Simulation summary

With HSE06 hybrid DFT, we obtain for Y$_{2}$Lu$_{2}$S$_{3}$O$_{4}$ [Amm2, No. 38] (remark: doubtful: it includes the strain energy of another functional's geometry) an E$_{mix}$ (ref. Y$_{4}$S$_{3}$O$_{4}$ and Lu$_{4}$S$_{3}$O$_{4}$, both Amm2) of -3.031 meV/atom.